First-principles data

Si(100)-(2×1) with every dimer capped by one OH and one H, the OH groups aligned on one side of the row, surface Si atom (bonded to O and 2 Si, and to F of the adsorbate; 1.5 Å below the adsorbate-free surface's top heavy atom) beside reacted SF6 (split into F4S (with no bond to the surface) and 2 × F (on Si)), adsorption density 0.85 nm⁻² by PBEsol ΔSCF on r2SCAN+rVV10 geometries (remark: its lab check passed, but had no case like this; other products may be lower) -> Si 2p3/2 XPS peak position on a binding-energy scale zeroed at the adsorbate-free surface's vacuum level and calibrated with one measured line 105.43 eV, Si 2p3/2 CLS relative to the substrate component 1.72 eV
clean NiSi(010) (Pnma setting, b the shortest axis), surface Si atom (bonded to 4 Ni and Si, and to O of the adsorbate; 0.1 Å above the adsorbate-free surface's top heavy atom) beside intact adsorbed CF3COOH, adsorption density 0.89 nm⁻² by PBEsol ΔSCF on r2SCAN+rVV10 geometries (remark: its lab check passed, but had no case like this; the thin slab distorts; the surface is metastable, as it has a lower form; at best metastable, as a reacted form is lower) -> Si 2p3/2 binding energy (referenced to the Fermi level, calibrated to one measured line) 100.09 eV, Si 2p3/2 CLS relative to the substrate component 0.32 eV
dried amorphous SiO2, with strained, exposed Si and 1.4 free OH per nm², surface Si atom (bonded to 3 O, and to O of the adsorbate; 1.2 Å below the adsorbate-free surface's top heavy atom) beside reacted Hf(OMe)4 (split into C3H9HfO3 (on O and Si) and CH3O (on Si)), coverage 0.69 per nm² by r2SCAN ΔSCF on r2SCAN+rVV10 geometries (remark: its lab check passed, but had no case like this; one small patch, and a learned potential made the glass; the surface is metastable, as it has a lower form; other products may be lower) -> Si 2p3/2 XPS peak position on a binding-energy scale zeroed at the adsorbate-free surface's vacuum level and calibrated with one measured line 107.84 eV, Si 2p3/2 CLS relative to the substrate component -0.97 eV, initial-state Si 2p3/2 chemical shift referenced to the substrate signal -0.97 eV, final-state (screening) contribution to the Si 2p3/2 binding energy shift from the substrate line 0.00 eV
clean Si-Co-Si trilayer-terminated CoSi2(111), surface Si atom (bonded to 3 Co and 3 Si, and to O of the adsorbate; 0.1 Å below the adsorbate-free surface's top heavy atom) beside intact adsorbed MeOH, adsorption density 0.91 nm⁻² by RPBE ΔSCF on r2SCAN+rVV10 geometries (remark: its lab check passed, but had no case like this) -> Si 2p3/2 binding energy (referenced to the Fermi level, calibrated to one measured line) 99.68 eV, Si 2p3/2 CLS relative to the substrate component 0.19 eV